elementary step PF2* + * → PF* + F* on Rh(211) | rev-vdW-DF2 | P-F bond length in the transition state (breaking bond) 2.10 Å | ν_imag of the transition state (magnitude, slab frozen) 172 cm-1 | net atomic Bader charges summed over the adsorbate in the transition state -0.31 e | zero-point energy correction to the forward activation energy -0.04 eV
surface reaction PF3_ads → PF2_ads + F_ads on NiAl(110), Al/Ni termination | rev-vdW-DF2 | P-F bond length in the transition state (breaking bond) 2.39 Å | ν_imag of the transition state (magnitude, slab frozen) 154 cm-1 | net atomic Bader charges summed over the adsorbate in the transition state -0.78 e | zero-point energy correction to the forward activation energy -0.06 eV